At the r2SCAN+rVV10 level, a (211)-oriented PtSn surface (Pm-3m) shows a workfunction of 4.43 eV.
According to r²SCAN, a (001)-oriented LaGeSe surface (P4/nmm) has a workfunction of 5.20 eV.